When SmSF (space group P4/nmm, #129) is calculated with r2SCAN+SOC, the intrinsic carrier density at 900 K is 4.1e+15 per cm³.
When BaMg3Sn2 (space group C2/m) is calculated with r2SCAN+SOC (remark: The undoped crystal's own electrons and holes change the coefficient by 10 μV/K or more up to 10²¹ per cm³ at 300 K, up to 10²¹ at 600 K and up to 10²¹ at 900 K, and the second set's often at heavier doping and lower temperature too. Those values hang on the overlap, and on giving electrons and holes the same relaxation time. r2SCAN can close a real gap. HSE06 gives these bands no gap), the intrinsic carrier density at 300 K is 3.9e+20 per cm³, the intrinsic carrier density at 600 K is 4.7e+20 per cm³ and the intrinsic carrier density at 900 K is 5.7e+20 per cm³.
When C2H6Ag2N12 (space group C2/c, #15) is calculated with HSE06+SOC (remark: The electrons are so heavy that they may hop rather than move in bands, which the calculation assumes), the intrinsic carrier density at 900 K is 1.7e+16 per cm³.
We ran r2SCAN+SOC on PrRhC2 (space group Amm2) (remark: The undoped crystal's own electrons and holes change the coefficient by 10 μV/K or more up to 10²¹ per cm³ at 300 K, up to 10²¹ at 600 K and up to 10²¹ at 900 K, and the second set's often at heavier doping and lower temperature too. Those values, of which some even have their sign reversed, hang on the overlap, and on giving electrons and holes the same relaxation time. r2SCAN can close a real gap) and found that its intrinsic carrier density at 300 K is 1e+21 per cm³, its intrinsic carrier density at 600 K is 1.1e+21 per cm³ and its intrinsic carrier density at 900 K is 1.2e+21 per cm³.
When Tl2Au2P2Se6 (space group C2/m) is calculated with HSE06+SOC, the intrinsic carrier density at 900 K is 7.1e+15 per cm³.
We ran r2SCAN+SOC on Ag2CdSnTe2Se2 (space group Fmm2, #42) (remark: The undoped crystal's own electrons and holes change the coefficient by 10 μV/K or more up to 10¹⁹ per cm³ at 300 K, up to 10²⁰ at 600 K and up to 10²⁰ at 900 K, and the second set's often at heavier doping and lower temperature too. Those values, of which some even have their sign reversed, hang on the gap, and on giving electrons and holes the same relaxation time. r2SCAN usually makes a gap too narrow. HSE06 gives these bands a gap of 0.35 eV) and found that its intrinsic carrier density at 300 K is 1.1e+18 per cm³, its intrinsic carrier density at 600 K is 5.9e+18 per cm³ and its intrinsic carrier density at 900 K is 1.9e+19 per cm³.
When YInSeS (space group P-6m2) is calculated with r2SCAN+SOC (remark: The undoped crystal's own electrons and holes change the coefficient by 10 μV/K or more up to 10¹⁸ per cm³ at 900 K, and the second set's often at heavier doping and lower temperature too. Those values hang on the gap, and on giving electrons and holes the same relaxation time. r2SCAN usually makes a gap too narrow. HSE06 gives these bands a gap of 1.16 eV), the intrinsic carrier density at 600 K is 4.9e+15 per cm³ and the intrinsic carrier density at 900 K is 2.2e+17 per cm³.
When IrGa2 (space group Cmcm, #63) is calculated with r2SCAN+SOC (remark: The undoped crystal's own electrons and holes change the coefficient by 10 μV/K or more up to 10²¹ per cm³ at 300 K, up to 10²¹ at 600 K and up to 10²¹ at 900 K, and the second set's often at heavier doping and lower temperature too. Those values hang on the overlap, and on giving electrons and holes the same relaxation time. HSE06 gives these bands no gap), the intrinsic carrier density at 300 K is 6.9e+21 per cm³, the intrinsic carrier density at 600 K is 6.9e+21 per cm³ and the intrinsic carrier density at 900 K is 6.9e+21 per cm³.
When palladium(II) selenite (space group C2/m, #12) is calculated with r2SCAN+SOC (remark: The undoped crystal's own electrons and holes change the coefficient by 10 μV/K or more up to 10¹⁸ per cm³ at 600 K and up to 10¹⁹ at 900 K, and the second set's often at heavier doping and lower temperature too. Those values, of which some even have their sign reversed, hang on the gap, and on giving electrons and holes the same relaxation time. r2SCAN usually makes a gap too narrow. HSE06 gives these bands a gap of 2.18 eV), the intrinsic carrier density at 600 K is 3.2e+17 per cm³ and the intrinsic carrier density at 900 K is 5.6e+18 per cm³.
When Al2SiO (space group I-42d, #122) is calculated with HSE06+SOC, the intrinsic carrier density at 300 K is 5e+19 per cm³, the intrinsic carrier density at 600 K is 7.1e+19 per cm³ and the intrinsic carrier density at 900 K is 1e+20 per cm³.
We ran HSE06+SOC on trirubidium arsenide (space group P63/mmc, #194) and found that its intrinsic carrier density at 300 K is 1.2e+16 per cm³, its intrinsic carrier density at 600 K is 1.7e+18 per cm³ and its intrinsic carrier density at 900 K is 1e+19 per cm³.
We ran HSE06+SOC on BaYAuSe3 (space group Cmcm, #63) and found that its intrinsic carrier density at 900 K is 5.8e+14 per cm³.